Simulation summary

[DFT-r2SCAN] Al2Zn9Sc3 (space group C2/m), neutral Zn(Al) center, 28-atom host supercell, chemical potentials taken from the elemental phases: formation energy = 0.17 eV
[DFT-HSE06] MoCrY2CSi2(010) slab (space group Cm), 5.6 Å thick layer (remark: doubtful: the run may have ended in a false, metastable or unconverged electronic or spin state): net magnetization = 0.35 μ_B/atom